crystal & space group & system & functional & remark & surface energy [J/m2] \\
\hline
Li6Si(01-15) surface & R-3m & - & DFT-r2SCAN & - & 0.59 \\
PbY2Te4(111) surface & P2/m & - & r2SCAN+rVV10 & - & 0.41 \\
Y3AgN(100) surface & Pm-3m & - & DFT-r2SCAN & - & 0.99 \\
CNSOF5(100) surface & Pnma & - & r2SCAN+rVV10 & - & 0.16 \\
CsCuZrSe3(001) surface & Cmcm & - & DFT-r2SCAN & - & 0.37 \\
Nb3SiC(150) surface & Cmcm & - & DFT-r2SCAN & - & 2.39 \\
Sc8Ti9InB36 & R-3m & (0001) surface & DFT-r2SCAN & - & 3.06 \\
MgBe2Te3(110) surface & Cmc2_1 & - & r2SCAN+rVV10 & - & 0.45 \\
Zr4PtGa(110) surface & I422 & - & DFT-r2SCAN & - & 1.88 \\
Tl3SiTe3(111) surface & P-1 & - & r2SCAN+rVV10 & - & 0.34 \\
ScTiP(001) surface & P4/nmm & - & DFT-r2SCAN & - & 1.28 \\
CaCu2Si(0001) surface & P6_3/mmc & - & DFT-r2SCAN & - & 1.00 \\
CaLa2S4(100) surface & I-42d & - & r2SCAN+rVV10 & may be polar & 1.18 \\
Cu2ZnSnSe3S(-111) surface & P1 & - & DFT-r2SCAN & may be polar & 0.46 \\
Pt2Au(0001) surface & P-3m1 & - & RPBE & - & 0.93 \\
ScZr2N3(103) surface & Immm & - & r2SCAN+rVV10 & - & 1.83 \\
sudburyite (PdSb) & P6_3/mmc & (11-20) surface & r2SCAN+rVV10 & perhaps lowered by a distortion & 0.96 \\
ThWGe2(210) surface & Pnma & - & r2SCAN+rVV10 & - & 1.36 \\
Hf2CAs(20-21) surface & P6_3/mmc & - & DFT-r2SCAN & - & 1.81 \\
Ti8Sb(11-20) surface & R-3 & - & DFT-r2SCAN & - & 1.83 \\
CuHg2AlS4(102) surface & I-4 & - & r2SCAN+rVV10 & - & 0.58 \\
Bi2Ir2O7(331) surface & Fd-3m & - & DFT-r2SCAN & - & 1.17 \\
Zr4CoCu(110) surface & I422 & - & DFT-r2SCAN & - & 1.88 \\
tetragonal spinel CuMn2O4(001) surface & - & - & DFT-r2SCAN & - & 0.74 \\